When SbAs (space group P213) is calculated with r2SCAN+rVV10, the net magnetic moment is 0.00 μB per atom.

We ran r²SCAN on Ta2Ca4O9 (space group P-3c1) and found that its bulk modulus is 128 GPa.

When CdLuCsSe3 (space group Cmcm) is calculated with HSEsol, of the electrons alone, at long wavelengths, the birefringence is 0.313 and the refractive index is 2.246.

When Cd2MgTe3 (space group Cc) is calculated with r2SCAN+rVV10, the density is 5.12 g/cm³, the energy above competing phases is 2 meV/atom and the cohesive energy is 2.68 eV/atom.

When Ga8Sr4Ge15 (space group R3) (temperature: 300, mass of: Ga, mass: 27.0) is calculated with Boltzmann equation in r2SCAN+rVV10, with Ga's mass set to 27, the share of the lattice thermal conductivity that is tunnelling between modes at 300 K by the Boltzmann equation in r2SCAN, with one element's mass changed is 55.16 %, the share of the heat-carrying phonons' scattering that is by four-phonon collisions at 300 K by the Boltzmann equation in r2SCAN, with one element's mass changed is 15.2 %, the free path beyond which half of the heat is carried at 300 K by the Boltzmann equation in r2SCAN, with one element's mass changed is 3.2 nm, the lattice thermal conductivity along a at 300 K by the Boltzmann equation in r2SCAN, with one element's mass changed is 0.39 W/(m K), the lattice thermal conductivity along b at 300 K by the Boltzmann equation in r2SCAN, with one element's mass changed is 0.39 W/(m K) and the lattice thermal conductivity along c at 300 K by the Boltzmann equation in r2SCAN, with one element's mass changed is 0.42 W/(m K).

We ran r2SCAN+U on V2NiO6 (100) (space group C2/c) and found that its surface energy is 0.60 J/m².

We ran r2SCAN+D4 on Ta4C3S2 (space group P-3m1) and found that its net magnetic moment is 0.00 μB per atom.

We ran r2SCAN+rVV10 on GaCsTe2 (space group C2/c) and found that its density is 4.86 g/cm³, its energy above competing phases is -63 meV/atom and its cohesive energy is 3.08 eV/atom.